First-principles data

tetragonal Sr2Ir4InSb3 in P-4m2, neutral Ir monovacancy (V_{Ir}) (site 3 of 3), 40 atoms per supercell
functional: r2SCAN
electronic density of states near the Fermi level (within about 0.4 eV): 0.531 states/eV per atom

monoclinic Sr2IrGaO6 in C2/m
functional: r2SCAN
net spin moment: 0.20 μB/atom

CsHg2GaTe4 in I222
functional: r2SCAN
CBM effective mass: 0.25 m_0

trigonal Mg2Ir3Sb in P-3m1
functional: r2SCAN
remark: doubtful: the average over energy may be far from the value at the Fermi level itself, and can even change the other way
electronic density of states near the Fermi level (within about 0.2 eV): 0.454 states/eV per atom

orthorhombic ordered Sn0.2Ge0.8 in Imma
functional: v2-sregTM
electronic density of states near the Fermi level (within about 0.4 eV): 0.056 states/eV per atom

Rb2LiCrBr6 in P-3m1, Ba substituting for Rb, 1 in 6
functional: vdW-DF-cx
total spin magnetic moment of the cell: 10 μ_B
highest spin moment of any atom: 3.179 μ_B

In4NP3 in P3m1, (11-20) surface, 4.0 Å film
functional: HISS
VBM depth below vacuum: 6.24 eV

hexagonal Y3IrAu2In3 in P-62m
functional: LDA (VWN)
theoretical electronic band gap: 0.00 eV

TiZnBi, (001) film, thickness ≈ 14 Å, indexed as {001} in the underlying tetragonal cell, As substituted for the outermost Bi
functional: HSE06
electronic density of states near the Fermi level (within about 0.2 eV): 0.410 states/eV per atom

rhombohedral Sc3Pt4In in R-3m, (10-10) face, 5.3 Å thick
functional: PET-OMat-S (machine-learned potential)
surface energy: 1.14 J/m^2

YZnRhGe2 in I-4m2, neutral Rh vacancy, 25-atom cell, from the pure elements
functional: r2SCAN
E_f: 1.38 eV

orthorhombic Hf3Ti2C2N3 in Imm2, (0 1 0) face, 4.5 Å thick
functional: HSE06
remark: doubtful: it includes the strain energy of another functional's geometry
surface energy: 1.73 J/m^2